Calculated properties

| Crystal | Space group | System | Method | Remark | Energy of substitution [eV] |
|---|---|---|---|---|---|
| barium calcium zinc antimonide BaCaZnSb<sub>2</sub> | Cmc2<sub>1</sub>, #36 | Te<sub>Sb</sub> center (8-fold site), 1 out of 12 | vdW-DF2 | doubtful: it includes the strain energy of another functional's geometry | -0.60 |
| Ba5Al5Sn | P-6m2 | Cd substituting for Sn, 1 in 4 | WC | doubtful: it includes the strain energy of another functional's geometry | 1.75 |